rev-vdW-DF2 run on a bilayer of MoSiGeN4 (N-Si-N-Mo-N-Ge-N from the bottom) on MoSiGeN4 (N-Ge-N-Mo-N-Si-N from the bottom) in AbBcBbA CbBaBbC stacking, sites lettered from the bottom, anions in capitals (remark: not checked against measurements) finished: energy relative to AbBcBbA BaAcAaB stacking = 47.96 meV per unit cell, interlayer spacing d (between the facing atomic planes) = 3.136 Å, rigid-layer shear (C) mode frequency = 8.0 cm^-1, interlayer breathing mode of rigid layers = 27.4 cm^-1